1. Ir5CoAl4 [P4/mmm], at 20 GPa: PBEsol+DMFT theoretical E_gap 0.00 eV
2. MgVO3 [Cmcm, no. 63], (100) biaxial strain, ε = +1.6%: TASK magnetic moment 0.20 μ_B/atom
3. MnRh5Ag2 [I4/mmm, no. 139]: r2SCAN (remark: not the ground state) magnetic moment 0.35 μ_B/atom
4. Ti3Fe2Co [Cm, no. 8]: MACE-MPA-0 (machine-learned potential) lowest zone-centre optic mode frequency (negative when imaginary) 111.3 cm⁻¹
5. Ta3Cu2 [I4/mmm, no. 139]: EAM (force field) Hill-averaged shear modulus G_H 42.67 GPa, Young's modulus (Voigt–Reuss–Hill average) 115.1 GPa, elastic constant C11 147.0 GPa, elastic constant C12 118.0 GPa, elastic constant C13 110.8 GPa, elastic constant C33 170.4 GPa
6. Re3FePdNi3 [P4mm, no. 99]: SevenNet-l3i5 (machine-learned potential) formation energy from the elements 0.07 eV per atom
7. BaZrPd2Sb2 [P-3m1], +3% biaxial strain in the (0001) plane: HSE06 theoretical E_gap 0.00 eV
8. Ga2Al2B3As7 [R3m, no. 160], (0001) biaxial strain, ε = +3%: r2SCAN energy difference ΔE with respect to the unstrained lattice 19.59 meV atom⁻¹, mean in-plane normal stress in the tension-positive convention 5.274 GPa
9. Sb4TeSe3Cl4 [P3m1, no. 156]: LDA directional harmonic mean hole mass ⟨1/m_h*⟩⁻¹ 0.489 m0
10. V5CuOs4 [P4/mmm, no. 123]: vdW-DF (remark: doubtful: it includes the strain energy of another functional's geometry) formation energy from the elements -0.13 eV per atom
11. TiPtS4 [P2/m]: vdW-DF-C09 directional harmonic mean hole mass ⟨1/m_h*⟩⁻¹ 0.544 m0
12. C6H4BrNO2 [P1, no. 1], P = 2 GPa: PET-OMat-S+D3(BJ) (machine-learned potential) volume per atom 10.3 Å³/atom